Compound & Space group & System & Method & Result \\
\hline
La6Rh5 & P-31m, No. 162 & - & r2SCAN & ρ 7.56 g/cm³; energy above the convex hull of competing phases 2 meV per atom; E_coh 5.38 eV atom⁻¹; total DOS at the Fermi energy 0.44 per eV per atom \\
LiAl5Sb4Te2 & C2 & (001) surface & r2SCAN & surface energy γ 0.6 J/m2 \\
Ni8IrAl8Si2 & R3m, No. 160 & - & r2SCAN & ρ 6.67 g/cm³; energy above the convex hull of competing phases 35 meV per atom; total DOS at the Fermi energy 0.28 per eV per atom \\
Zr4N5 & P21/m & - & r2SCAN & modulus of elasticity in shear 127 GPa; Young's modulus E 321 GPa \\